## PH3 adsorption complex on clean Cu(100), molecular adsorption, coverage 0.99 nm⁻²
r2SCAN+rVV10 results
shortest bond from adsorbate P to surface Cu: 2.22 Å
largest change in P-H bond length on adsorption: -0.005 Å